DFT results

PBEsol, with the gap widened to HSE06's gives HgMg2Te3 (space group #9) an ion-clamped dielectric constant (E_g increased to the HSE06 value) of 6.4 and a static dielectric constant with the band gap corrected to the HSE06 value of 10.2.

PBEsol, with the gap widened to HSE06's gives InCd2LiSe4 (space group #8) an ion-clamped dielectric constant (E_g increased to the HSE06 value) of 5.8 and a static dielectric constant with the band gap corrected to the HSE06 value of 9.5.

PBEsol, with the gap widened to HSE06's gives CaHfF6 (space group Fm-3m) an ion-clamped dielectric constant (E_g increased to the HSE06 value) of 1.8 and a static dielectric constant with the band gap corrected to the HSE06 value of 5.4.

PBEsol, with the gap widened to HSE06's gives BeZn3Te4 (space group #215) an ion-clamped dielectric constant (E_g increased to the HSE06 value) of 7.2 and a static dielectric constant with the band gap corrected to the HSE06 value of 9.6.

PBEsol, with the gap widened to HSE06's predicts that SnInAgS4 (space group #74) has an ion-clamped dielectric constant (E_g increased to the HSE06 value) of 7.5 and a static dielectric constant with the band gap corrected to the HSE06 value of 13.3.

PBEsol, with the gap widened to HSE06's predicts that BeHgS2 (space group #122) has an ion-clamped dielectric constant (E_g increased to the HSE06 value) of 6.4 and a static dielectric constant with the band gap corrected to the HSE06 value of 13.8.

PBEsol, with the gap widened to HSE06's gives CuMg2AlSe4 (space group I-4) (carriers: electrons) an ion-clamped dielectric constant (E_g increased to the HSE06 value) of 5.1 and a static dielectric constant with the band gap corrected to the HSE06 value of 7.3.

PBEsol, with the gap widened to HSE06's gives Sb4Te3Se3 (space group #11) an ion-clamped dielectric constant (E_g increased to the HSE06 value) of 21.9 and a static dielectric constant with the band gap corrected to the HSE06 value of 103.0.

PBEsol, with the gap widened to HSE06's gives AlAgO2 (space group #194) an ion-clamped dielectric constant (E_g increased to the HSE06 value) of 5.1 and a static dielectric constant with the band gap corrected to the HSE06 value of 9.7.

PBEsol, with the gap widened to HSE06's predicts that ZnTbPO (space group #129) (remark: 4f levels left out) has an ion-clamped dielectric constant (E_g increased to the HSE06 value) of 8.2 and a static dielectric constant with the band gap corrected to the HSE06 value of 29.9.

PBEsol, with the gap widened to HSE06's gives AlInAg2O4 (space group #164) an ion-clamped dielectric constant (E_g increased to the HSE06 value) of 5.0 and a static dielectric constant with the band gap corrected to the HSE06 value of 9.4.

PBEsol, with the gap widened to HSE06's gives zinc-blende BeS an ion-clamped dielectric constant (E_g increased to the HSE06 value) of 4.8 and a static dielectric constant with the band gap corrected to the HSE06 value of 6.8.

PBEsol, with the gap widened to HSE06's predicts that Ga2SiTe (space group P-4m2) (carriers: electrons) has an ion-clamped dielectric constant (E_g increased to the HSE06 value) of 12.6 and a static dielectric constant with the band gap corrected to the HSE06 value of 14.5.

PBEsol, with the gap widened to HSE06's gives CdNdAsO (space group #129) (remark: 4f levels left out) an ion-clamped dielectric constant (E_g increased to the HSE06 value) of 9.4 and a static dielectric constant with the band gap corrected to the HSE06 value of 29.3.

PBEsol, with the gap widened to HSE06's gives Zn2BaO3 (space group #71) an ion-clamped dielectric constant (E_g increased to the HSE06 value) of 4.2 and a static dielectric constant with the band gap corrected to the HSE06 value of 29.5.

PBEsol, with the gap widened to HSE06's gives BiTbSe3 (space group #160) (remark: 4f levels left out) an ion-clamped dielectric constant (E_g increased to the HSE06 value) of 9.5 and a static dielectric constant with the band gap corrected to the HSE06 value of 28.5.

PBEsol, with the gap widened to HSE06's predicts that AlGaS3 (space group #9) has an ion-clamped dielectric constant (E_g increased to the HSE06 value) of 4.7 and a static dielectric constant with the band gap corrected to the HSE06 value of 9.1.

PBEsol, with the gap widened to HSE06's predicts that InMg2LiTe4 (space group #121) has an ion-clamped dielectric constant (E_g increased to the HSE06 value) of 5.7 and a static dielectric constant with the band gap corrected to the HSE06 value of 8.2.

PBEsol, with the gap widened to HSE06's gives CuAl5S8 (space group F-43m) an ion-clamped dielectric constant (E_g increased to the HSE06 value) of 6.1 and a static dielectric constant with the band gap corrected to the HSE06 value of 10.3.

PBEsol, with the gap widened to HSE06's gives spinel Sc2CdSe4 an ion-clamped dielectric constant (E_g increased to the HSE06 value) of 7.4 and a static dielectric constant with the band gap corrected to the HSE06 value of 17.1.